Compound	Space group	Case	Functional	Remark	Result
C	Fd-3m	Mg on C's site next to interstitial H, net spin 2 μB at charge +1 and 1 μB at charge 0	DD-r2SCAN	-	(+/0) thermodynamic transition level above the valence band edge 1.30 eV; (+/0) thermodynamic transition level below the conduction band edge 4.28 eV
amorphous InZnO_x (In/Zn = 2/1)	-	In atom (bonded to 5 O; to 6 O without the defect; 2.46 Å from the defect) at an O vacancy (charge 0; the missing O was bonded to 4 In; nearest metals In at 1.7 Å, In at 2.4 Å, In at 2.5 Å, In at 2.8 Å and Zn at 3.7 Å)	DFT-r2SCAN	not checked against measurements; a learned potential made the glass; includes a lasting rearrangement of the glass; with the core hole its sign may differ	initial-state In 1s binding energy relative to the average for indium in the defect-free film 0.36 eV; initial-state In 1s core-level shift (CLS) from the same atom's binding energy in the pristine structure 0.55 eV